crystal; space group; case; theory; remark; result; experiment
(110) NbPdGa surface; I4mm, #107; thickness t = 10.2 Å; HISS; doubtful: it includes the strain energy of another functional's geometry; surface energy 2.00 J/m²; -
Ti₃In; Pm3̄m, #221; -; HSE03; -; calculated band gap 0.00 eV; -
NiCu3; Pmmn; (001) surface, 17.2 Å film; rev-vdW-DF2; -; work function 5.00 eV; -
In₂PSb; P2₁/m, #11; -; PET-OMAD-S (machine-learned potential); -; bulk modulus 52 GPa; -
(010) PbS surface; P2₁/m, #11; thickness t = 8.0 Å; WC; -; calculated band gap 1.17 eV; bulk PbS (phase not stated): band gap = 0.4 eV (195 K)
A15 Nb₃Au; -; In on the Au site (In_Au), on 1 of 8 sublattice sites; HSE06; -; density of states within about 0.4 eV of the Fermi level 0.926 states/eV per atom; -
(110) MgRuGa surface; I4mm, #107; thickness t = 9.0 Å; HSEsol+SOC; -; calculated band gap 0.00 eV; -
TiNiSi₂; P4/nmm, #129; -; r2SCAN+rVV10; -; formation energy -0.60 eV per atom; -